| Compound | Case | Functional | Remark | Distance between Zr and its nearest neighbor O in the +4 charge state [angstrom] | Zr off-site displacement, q = +4 [angstrom] | Distance between Zr and its nearest neighbor O in the +3 charge state [angstrom] | Zr off-site displacement, q = +3 [angstrom] | Distance between Zr and its nearest neighbor O in the 0 charge state [angstrom] | Zr off-site displacement, q = 0 [angstrom] |
|---|---|---|---|---|---|---|---|---|---|
| zircon-type HfSiO<sub>4</sub> | substitutional Zr impurity at the Si site | HSE06 | this charge state isn't settled | 1.89 | 1.75 | 1.90 | 1.37 | 1.88 | 0.00 |